Simulation summary

With ωB97X-D3(BJ), we obtain for gaseous ZnMe(NiPr2) (name: (diisopropylamido)(methyl)zinc) a zinc–carbon distance (centre to ligand) of 1.933 Å, a distance between Zn and N of 1.827 Å and a C–Zn–N angle of 180 deg.